Within r²SCAN, Cs3Gd(PO4)2 in P21 (remark: the magnetic order is undecided) is found to have a largest atomic moment of 6.84 μB and a magnetisation of 0.30 T.